niobium platinum selenide NbPtSe<sub>4</sub> (P2/m), at p = 8 GPa by r2SCAN+D3(BJ) → lattice constant a 5.407 Å, lattice constant b 3.562 Å, lattice constant c 6.101 Å, density 8.535 g/cm³, mean distance to the nearest neighbour 2.517 Å, mean distance from the Nb site to its 6 nearest neighbours 2.562 Å
lead zirconate titanate 50/50 (I4/m), -1.6% (001) biaxial strain by PBEsol → lattice constant a 5.564 Å, lattice constant c 8.226 Å, density 8.470 g/cm³, mean distance to the nearest neighbour 2.097 Å, shortest distance from Zr to its first shell of neighbours 2.066 Å, longest distance from Zr to its first shell of neighbours 2.112 Å
eitelite Na<sub>2</sub>MgC<sub>2</sub>O<sub>6</sub>, at p = 5 GPa by PBE → lattice constant a 4.917 Å, lattice constant c 16.01 Å, density 2.828 g/cm³, mean distance to the nearest neighbour 1.547 Å, shortest distance from Na to its first shell of neighbours 2.296 Å, longest distance from Na to its first shell of neighbours 2.296 Å [measured: Na2MgC2O6 (eitelite, R-3) at ambient pressure: a = 4.942, c = 16.406 Å, density 2.74 g/cm³]
Sn2GeSe6 (P-31m) by PBE+D3(BJ) → lattice constant a 6.517 Å, lattice constant c 6.031 Å, density 5.868 g/cm³, mean distance to the nearest neighbour 2.625 Å, shortest distance from Se to its first shell of neighbours 2.598 Å, longest distance from Se to its first shell of neighbours 2.718 Å
Ho2Fe3Sb4 (I4/mmm) by PBE → lattice constant a 4.239 Å, lattice constant c 42.04 Å
GdFeO3 (Pm-3m), at 20 GPa by PBEsol → lattice constant a 3.644 Å, density 8.960 g/cm³, mean distance to the nearest neighbour 1.973 Å, mean distance from the Gd site to its 12 nearest neighbours 2.577 Å [measured: GdFeO3 (perovskite, Pnma) at ambient pressure: density 7.531 g/cm³ (from unit-cell volume)]
intermetallic PtNi<sub>6</sub>CuAl<sub>8</sub> (Pmmm), -1% uniaxial deformation along [001] by LDA → lattice constant a 2.872 Å, lattice constant b 5.757 Å, lattice constant c 11.51 Å, density 7.214 g/cm³, mean distance to the nearest neighbour 2.470 Å, shortest distance from Ni to its first shell of neighbours 2.444 Å
Hg<sub>2</sub>AsI (P3m1) by PBEsol → lattice constant a 4.173 Å, lattice constant c 7.698 Å, density 8.626 g/cm³, mean distance to the nearest neighbour 2.796 Å